Computed values

Mo2Te3S, sheet, +1.2% biaxial strain in its plane by Stillinger-Weber (force field) (remark: without LO-TO splitting) → highest zone-center phonon 456 cm-1
monoclinic SiBr3 (C2/m), [100], [010] shear strain component = +2.25% by r²SCAN+D3(BJ) → lowest optical phonon at the zone centre (negative if imaginary) 21.20 cm⁻¹
orthorhombic AuIn4 (Ccce), (010) plane strained biaxially by +2%, remaining dimensions unchanged by vdW-DF2 (remark: doubtful) → energy relative to the unstrained cell 4.051 meV/atom
TiVSnS6, sheet, -1% in-plane biaxial strain by PBEsol → theoretical band gap 0.00 eV
orthorhombic TiNbSiGe (Pmm2), biaxially strained by +1% in the (001) plane by r2SCAN → longest distance from Nb to its first shell of neighbours 3.148 Å, strain normal to the (001) plane -0.864 %
tetragonal AgNi (P4/mmm), +1.2% [001] uniaxial strain by r2SCAN → theoretical band gap 0.00 eV
Pb2Bi (P6/mmm) by PBE → volume 32.0 Å³/atom
hexagonal Sr2CuS3 (P-6) by PBE → density 2.957 g/cm³, mean distance to the nearest neighbour 2.451 Å, lattice constant a 7.045 Å, lattice constant c 4.376 Å, mean distance from the Sr site to its first shell of neighbours 2.956 Å
orthorhombic HfWTi2O8 (C222) by PBEsol → magnetic moment 0.13 μB/atom
monoclinic AuGaCl4 (C2/m) by rev-vdW-DF2 → volume 23.5 Å³/atom
t-Te, [1-100], [0001] shear strain component = +1.5% by optB88-vdW → energy relative to the unstrained cell 1.116 meV/atom, shear stress 0.590 GPa
tetragonal CdSnO2 (P4mm), keeping the MgSnO2 lattice by HSE06@PBE → theoretical band gap 1.05 eV